r2SCAN predicts that Na2NdP5O15 (space group Cc) (remark: 4f moments left out) has a magnetization M of 0.0 μB/atom.

isotropic Eliashberg theory in PBEsol predicts that Y<sub>3</sub>AsSe<sub>2</sub> (space group Immm, #71) has a T<sub>c</sub> (isotropic Migdal–Eliashberg) of 0.2 K.